Computed values

Calculations on Rb2MoOF5 in I4mm with r²SCAN+U yield an opposite-spin valence band edge below the VBM of 2.46 eV and an opposite-spin CBM relative to the overall CBM of 0.59 eV.
Calculations on MgMn5I12 in C2/m with r²SCAN+U+rVV10 yield an opposite-spin valence band edge below the VBM of 0.16 eV and an opposite-spin CBM relative to the overall CBM of 0.15 eV.